[GGA-PBEsol] CdZn5S4Te2 [R3]: B0 = 64 GPa
[SevenNet-l3i5 (machine-learned potential)] Ir3Ge [Pm-3m]: B0 = 321 GPa
[r²SCAN] BaSn3S4 [Cmmm]: B0 = 54 GPa
[PET-OMAD-S (machine-learned potential)] Sr2HgGe [Pm-3m]: B0 = 34 GPa
[GGA-PBEsol] Co2NiAl4 [R-3m]: B0 = 156 GPa
[PET-OMAD-S (machine-learned potential)] Cs2KRbS6 [Cm]: B0 = 16 GPa
[SevenNet-0 (machine-learned potential)] Ni12MgSi3 [P4/mmm]: B0 = 178 GPa
[PET-OMat-S (machine-learned potential)] ScPtAuCu [Pmmm]: B0 = 136 GPa
[r²SCAN] BiPTe [Pnma]: B0 = 22 GPa
[PET-OMAD-S (machine-learned potential)] RbAlAsH [P63mc], on the lattice of RbAlPH: B0 = 47 GPa
[r²SCAN] ytterbium(II) bromide [Pnnm]: B0 = 25 GPa
[PET-OMat-S (machine-learned potential)] Rh7Cd [Fm-3m]: B0 = 209 GPa
[PET-OMat-S (machine-learned potential)] WAu5 [Cmmm]: B0 = 160 GPa
[GGA-PBEsol] magnesium tin nitride [Cm]: B0 = 127 GPa
[GGA-PBEsol] Ta2CoCu [I4/mmm]: B0 = 212 GPa
[HSE] CsIn4I5 [R-3m]: B0 = 13 GPa